| compound | space group | system | method | remark | result |
|---|---|---|---|---|---|
| NbSi2 | P6222 | In migration by the interstitial mechanism | r2SCAN | - | μ(In) in the lowest-energy state 0 Bohr magnetons; ΔV<sub>rel</sub> (ground state) 26.7 Å^3; closest In-Si contact in the lowest-energy structure 2.66 Å; closest In-Nb contact in the lowest-energy structure 2.73 Å |
| wurtzite AlN | P63mc | Sc on Al's site next to interstitial N, charge +2, spin 1/2, about Cs symmetry, nucleus: Sc with 6 N at 2.00 to 2.34 Å, part of the defect, 2.33 Å from the atom with the most spin | HSE06 | not checked against measurements | ⁴⁵Sc quadrupolar coupling constant C<sub>Q</sub> -46.2 MHz; electric field gradient asymmetry parameter 0.04 |